Q: What does HSE06 hybrid DFT give for Na2BeO2 in Ibam?
A: The calculated VBM–CBM gap is 5.49 eV.

Task: estimate the r2SCAN meta-GGA result for barium dimolybdate (BaMo2O7) in Pbcm.
Answer: calculated VBM–CBM gap 3.49 eV